PBEsol gives the (1 0 0) surface plane of MoCo8 [No. 139] (14.9 Å thick film) a N(E) within ~0.2 eV of EF of 1.214 states/eV per atom, a spin polarisation of the electronic states near the Fermi level of -62.23 % and a highest spin magnetic moment among all atomic sites of 1.793 μB.
r2SCAN+SOC predicts that a thin film exposing the (001) face of PtCu2 (thickness ≈ 11 Å) has a work function φ of 5.24 eV.